We ran DFT (r2SCAN) on polar orthorhombic (Pca21) ZrO2 with uncompensated vacancies on 1.56% of the O sites ((001) film at 0% biaxial strain, Zr32O63 cell, uniform polarization reversal with oxygen crossing the cation planes, through Pbcm) (remark: the same calculation in r2SCAN+rVV10 missed its lab check; real films switch at far lower fields) and found that its E_c,int from the path's maximum slope, forward direction is 14.2 MV/cm and its E_c,int from the path's maximum slope, backward direction is 14.3 MV/cm.
We ran DFT (PBEsol) on polar orthorhombic (Pca21) HfO2 with Y on 6.25% of the cation sites and compensating vacancies on 1.56% of the O sites ((001) film at -1% biaxial strain, one quasi-random Hf30Y2O63 cell, uniform polarization reversal through the tetragonal structure) (remark: the same calculation in r2SCAN+rVV10 missed its lab check; real films switch at far lower fields) and found that its E_c,int from the path's maximum slope, forward direction is 14.3 MV/cm and its E_c,int from the path's maximum slope, backward direction is 12.2 MV/cm.
When lutetium-doped HfO2 in the polar Pca2_1 phase, Lu on 6.25% of cation sites with compensating V_O on 1.56% of O sites ((001) film at -2% biaxial strain, one quasi-random Hf30Lu2O63 cell, uniform polarization reversal through the tetragonal structure) is calculated with r2SCAN+rVV10 (remark: this method missed its lab check; real films switch at far lower fields), the E_c,int from the path's maximum slope, forward direction is 15.7 MV/cm and the E_c,int from the path's maximum slope, backward direction is 13.2 MV/cm.
We ran r2SCAN+rVV10 on polar orthorhombic ZrO2 (space group Pca2_1) with 3.12% of the cations replaced by Ge and 3.12% by Ce (stress-free, one quasi-random Zr30GeCeO64 cell, uniform polarization reversal with oxygen crossing the cation planes, through Pbcm) (remark: this method missed its lab check; real films switch at far lower fields) and found that its E_c,int from the path's maximum slope, forward direction is 14.2 MV/cm and its E_c,int from the path's maximum slope, backward direction is 14.3 MV/cm.
When wurtzite AlN with Mg on 16.7% of the cation sites and Zr on 16.7% of the cation sites ((0001) film at +3% biaxial strain, one quasi-random Al32Mg8Zr8N48 cell, uniform polarization reversal through the layered hexagonal structure) is calculated with r2SCAN+rVV10 (remark: this method missed its lab check; real films switch at far lower fields), the E_c,int from the path's maximum slope, forward direction is 11.7 MV/cm and the E_c,int from the path's maximum slope, backward direction is 10.9 MV/cm.
When strontium-doped Hf0.5Zr0.5O2 in the polar Pca2_1 phase, Sr on 3.12% of cation sites with compensating V_O on 1.56% of O sites ((001) film at -1% biaxial strain, one quasi-random Zr16Hf15SrO63 cell, uniform polarization reversal with the polar and spacer layers swapping roles) is calculated with DFT (LDA) (remark: the same calculation in r2SCAN+rVV10 missed its lab check; real films switch at far lower fields), the E_c,int from the path's maximum slope, forward direction is 10.4 MV/cm and the E_c,int from the path's maximum slope, backward direction is 9.3 MV/cm.
When polar orthorhombic (Pca21) ZrO2 with V on 6.25% of the cation sites and N on 3.12% of the anion sites (stress-free, one quasi-random Zr30V2O62N2 cell, uniform polarization reversal through the tetragonal structure) is calculated with DFT (PBEsol) (remark: the same calculation in r2SCAN+rVV10 missed its lab check; real films switch at far lower fields), the E_c,int from the path's maximum slope, forward direction is 11.4 MV/cm and the E_c,int from the path's maximum slope, backward direction is 12.6 MV/cm.
We ran DFT (r2SCAN) on yttrium-doped Hf0.75Zr0.25O2 in the polar Pca2_1 phase, Y on 12.5% of cation sites with compensating V_O on 3.12% of O sites (stress-free, one quasi-random Hf21Zr7Y4O62 cell, uniform polarization reversal with the polar and spacer layers swapping roles) (remark: the same calculation in r2SCAN+rVV10 missed its lab check; real films switch at far lower fields) and found that its E_c,int from the path's maximum slope, forward direction is 8.6 MV/cm and its E_c,int from the path's maximum slope, backward direction is 2.4 MV/cm.
We ran DFT (PBEsol) on polar orthorhombic HfO2 (space group Pca2_1) with 3.12% of the cations replaced by Si and 3.12% by Sn (stress-free, one quasi-random Hf30SiSnO64 cell, uniform polarization reversal through the tetragonal structure) (remark: the same calculation in r2SCAN+rVV10 missed its lab check; the tetragonal structure is distorted; real films switch at far lower fields) and found that its E_c,int from the path's maximum slope, forward direction is 14.8 MV/cm and its E_c,int from the path's maximum slope, backward direction is 15.3 MV/cm.
When wurtzite AlN co-doped with Li (4.17% of cation sites) and Ta (4.17% of cation sites) (stress-free, one quasi-random Al44Li2Ta2N48 cell, uniform polarization reversal through the layered hexagonal structure) is calculated with DFT (PBEsol) (remark: the same calculation in r2SCAN+rVV10 missed its lab check; real films switch at far lower fields), the E_c,int from the path's maximum slope, forward direction is 19.3 MV/cm and the E_c,int from the path's maximum slope, backward direction is 17.9 MV/cm.
We ran DFT (LDA) on polar orthorhombic (Pca21) HfO2 with Ti on 6.25% of the cation sites ((001) film at +2% biaxial strain, one quasi-random Hf30Ti2O64 cell, uniform polarization reversal with oxygen crossing the cation planes, through Pbcm) (remark: the same calculation in r2SCAN+rVV10 missed its lab check; real films switch at far lower fields) and found that its E_c,int from the path's maximum slope, forward direction is 16.3 MV/cm and its E_c,int from the path's maximum slope, backward direction is 16.2 MV/cm.
We ran r2SCAN+rVV10 on polar orthorhombic Hf0.5Zr0.5O2 (space group Pca2_1) with 3.12% of the cations replaced by Ga and 3.12% by P (stress-free, one quasi-random Hf15Zr15GaPO64 cell, uniform polarization reversal with the polar and spacer layers swapping roles) (remark: this method missed its lab check; another path to the same state is lower; real films switch at far lower fields) and found that its E_c,int from the path's maximum slope, forward direction is 25.6 MV/cm and its E_c,int from the path's maximum slope, backward direction is 23.2 MV/cm.
We ran DFT (r2SCAN) on ferroelectric Pca21-phase Hf0.5Zr0.5O2 with uncompensated V_O (3.12% of O sites) ((111) film at 0% biaxial strain, one quasi-random Hf16Zr16O62 cell, uniform polarization reversal with oxygen crossing the cation planes, through Pbcm) (remark: the same calculation in r2SCAN+rVV10 missed its lab check; real films switch at far lower fields) and found that its E_c,int from the path's maximum slope, forward direction is 15.7 MV/cm and its E_c,int from the path's maximum slope, backward direction is 15.7 MV/cm.